DFT results

crystal, system, method, remark, result
InGaZnO₄ in the amorphous phase, "Zn atom (bonded to 4 O; 3.55 Å from the defect) at an O vacancy with one H 4.1 Å away (charge -1; as H on metal; the missing O was bonded to 2 Ga and 1 Zn; the metals nearest to the vacant site are In at 2.0 Å, In at 2.1 Å, In at 2.4 Å, Ga at 2.8 Å and Ga at 3.5 Å)", HSE06 on r2SCAN geometries, "such values missed their lab check; a learned potential made the glass; it may ionize in a larger cell; metals trap two of the electrons, and in HSE06 such forms are almost never as stable as charge +1", zinc-67 quadrupolar coupling C_Q 25.2 MHz
a-In–Ga–Zn–O with cation ratio In:Ga:Zn = 2:1:3, "Zn atom (bonded to 4 O at 1.89 to 2.02 Å), defect-free, quenched sample 7", HSE06 on r2SCAN geometries, such values missed their lab check; a learned potential made the glass, zinc-67 quadrupolar coupling C_Q 14.0 MHz
a-In–Ga–Zn–O with cation ratio In:Ga:Zn = 4:2:3, "Zn atom (bonded to 4 O; 3.40 Å from the defect) at an O vacancy with one H 2.2 Å away (charge -1; as H on metal; the missing O was bonded to 1 In, 1 Ga and 2 Zn; the metals nearest to the vacant site are Zn at 1.4 Å, Ga at 1.5 Å, Zn at 2.0 Å, In at 2.4 Å and Zn at 3.4 Å)", r2SCAN meta-GGA, "such values missed their lab check; a learned potential made the glass; it may ionize in a larger cell; metals trap two of the electrons, and in HSE06 such forms are almost never as stable as charge +1", zinc-67 quadrupolar coupling C_Q 7.7 MHz; asymmetry parameter of the nuclear quadrupole interaction 0.05
amorphous Ga-Zn-O with Ga:Zn = 1:2, "Zn atom (bonded to 4 O; 3.32 Å from the defect) at an O vacancy (charge +2; the missing O was bonded to 1 Ga and 3 Zn; nearest metals Zn at 2.3 Å, Zn at 2.8 Å, Zn at 3.3 Å, Zn at 3.3 Å and Zn at 3.6 Å)", r2SCAN meta-GGA, such values missed their lab check; a learned potential made the glass; includes a lasting rearrangement of the glass, zinc-67 quadrupolar coupling C_Q 21.4 MHz; asymmetry parameter of the nuclear quadrupole interaction 0.68
amorphous Ga-Zn-O with Ga:Zn = 1:5, "Zn atom (bonded to 4 O; 2.38 Å from the defect) at interstitial H (charge -1; as a hydroxyl; nearest metals Zn at 2.4 Å, Zn at 2.5 Å, Zn at 2.5 Å, Zn at 2.6 Å and Ga at 2.8 Å)", HSE06 on r2SCAN geometries, "such values missed their lab check; a learned potential made the glass; metals trap two of the electrons, and in HSE06 such forms are almost never as stable as charge +1; includes a lasting rearrangement of the glass; the sign means little, as η is near 1", zinc-67 quadrupolar coupling C_Q -15.5 MHz
amorphous In-Zn oxide (In:Zn = 1:2), "Zn atom (bonded to 4 O; to 5 O without the defect; 2.87 Å from the defect) at an O vacancy with one H 2.9 Å away (charge -1; as H on metal; the missing O was bonded to 1 In and 3 Zn; the metals nearest to the vacant site are Zn at 1.5 Å, Zn at 1.6 Å, Zn at 1.9 Å, In at 2.7 Å and In at 2.9 Å)", r2SCAN meta-GGA, "such values missed their lab check; a learned potential made the glass; metals trap two of the electrons, and in HSE06 such forms are almost never as stable as charge +1", zinc-67 quadrupolar coupling C_Q -18.4 MHz; asymmetry parameter of the nuclear quadrupole interaction 0.65
a-In–Ga–Zn–O with cation ratio In:Ga:Zn = 5:1:6, "Zn atom (bonded to 4 O; 3.41 Å from the defect) at an O vacancy (charge +2; the missing O was bonded to 1 In and 2 Zn; nearest metals In at 2.2 Å, Zn at 2.7 Å, Zn at 2.8 Å, Zn at 2.8 Å and Zn at 3.0 Å)", HSE06 on r2SCAN geometries, such values missed their lab check; a learned potential made the glass; includes a lasting rearrangement of the glass, zinc-67 quadrupolar coupling C_Q 22.5 MHz
amorphous Ga-Zn-O with Ga:Zn = 2:1, "Zn atom (bonded to 4 O; 3.48 Å from the defect) at an O vacancy holding one H (charge +1; as H on metal; the missing O was bonded to 2 Ga and 1 Zn; nearest metals Ga at 1.6 Å, Zn at 1.9 Å, Ga at 2.1 Å, Zn at 3.4 Å and Zn at 3.7 Å)", HSE06 on r2SCAN geometries, such values missed their lab check; a learned potential made the glass, zinc-67 quadrupolar coupling C_Q 36.7 MHz